DFT results

According to r2SCAN meta-GGA, Zn at the Σ5 (210)[001] symmetric tilt grain boundary in fcc Cu (substituting for Cu, 7.0 solute atoms per nm²) has a minimum Zn-Cu internuclear distance of 2.64 Å, a QTAIM (Bader) atomic charge of the Zn solute of 0.27 e and a change in grain boundary normal expansion with respect to the clean boundary of 0.15 Å.